Calculated properties

Compound & System & Method & Remark & Energy of Pd in the substitutional position above its ground-state configuration there [eV] & Energy difference between the substitutional Pd–vacancy pair on Ir sites and the most stable state of Pd there [eV] & ΔE$_{int}$ for Pd (interstitial or interstitialcy, relative to the most stable Pd state there) [eV] \\
\hline
palladium interfacial diffusion at the coincidence-lattice interface of Ir(111) against O-terminated SiO$_{2}$ α-quartz (0001) & lattices matched 13:4 by surface cells, in-plane rotation 13.9°, SiO$_{2}$ lattice strained to fit by -0.4% and -0.4% & RPBE & the same calculation in r2SCAN missed its lab check; an idealized interface & 0.07 & 0.00 & 0.64 \\